Computed values

At the ωB97X-D3(BJ) level, the transition state of the gas-phase protolysis Ni(EtCp)2 + CH3OH → Ni(CH3O)(EtCp) + EtCpH (triplet path; EtCpH: 1-ethylcyclopentadiene) shows a Ni-C distance (breaking bond) of 2.30 angstrom, a Ni-C Mayer bond order (breaking bond) of 0.64, a H-O distance (breaking bond) of 1.39 angstrom, a H-O Mayer bond order (breaking bond) of 0.26, a bond-forming Ni···O distance of 1.92 angstrom and a MBO of the forming Ni–O bond of 0.56.